Calculated properties

r²SCAN+rVV10 gives Fr2PdBr4 [P4/mmm] a total magnetic moment per atom of 0.00 μB/atom.
HSE06 gives TlBaO2Br [Cmcm] a total magnetic moment per atom of 0.00 μB/atom.
r²SCAN+rVV10 predicts that LaH₂Br [R-3m] has a total magnetic moment per atom of 0.00 μB/atom.
r²SCAN+U predicts that Sr₄MnO₅ [P-1] (remark: the magnetic order is undecided) has a total magnetic moment per atom of 0.50 μB/atom.
r2SCAN predicts that HgIr2S4 [Fd-3m] has a total magnetic moment per atom of 0.00 μB/atom.
r2SCAN gives Ca2Mn3O8 [R-3m] (remark: the magnetic order is undecided) a total magnetic moment per atom of 0.69 μB/atom.
HSEsol predicts that ZnInAlTe₄ [I-4] has a total magnetic moment per atom of 0.00 μB/atom.
PBEsol predicts that calcite-type lutetium borate has a total magnetic moment per atom of 0.00 μB/atom.
r²SCAN+U predicts that CoCrO₂(OH)₂ [Fdd2] has a total magnetic moment per atom of 0.38 μB/atom.
HSE06 predicts that BiOF [Cccm] has a total magnetic moment per atom of 0.00 μB/atom.
r²SCAN+rVV10 gives Hf₅GaTe₂ [I4/mcm] a total magnetic moment per atom of 0.00 μB/atom.
r2SCAN predicts that CoNiP [F-43m] has a total magnetic moment per atom of 0.00 μB/atom.
r²SCAN+rVV10 gives Rb₂CuBeBr₆ [P2₁/m] a total magnetic moment per atom of 0.00 μB/atom.
r²SCAN+rVV10 gives BaPbBr4 [P4/mmm] a total magnetic moment per atom of 0.00 μB/atom.
r²SCANh gives Ra₂TiPoO₆ [P4mm] a total magnetic moment per atom of 0.00 μB/atom.
PBE predicts that EuCrN3 [Pm-3m] has a total magnetic moment per atom of 1.20 μB/atom.